{"formula": "bcc tin", "case": "at 4.5 GPa", "xc": "mBEEF", "average DOS within approximately ±0.2 eV of the Fermi level [states/eV per atom]": 0.513, "mean carrier speed at the Fermi energy [10⁵ m/s]": 16.57}
{"formula": "Sc3Cu4", "sg": "I4/mmm", "xc": "DFT-LDA", "average DOS within approximately ±0.2 eV of the Fermi level [states/eV per atom]": 0.960, "maximum site-projected spin moment [Bohr magnetons]": 0.000}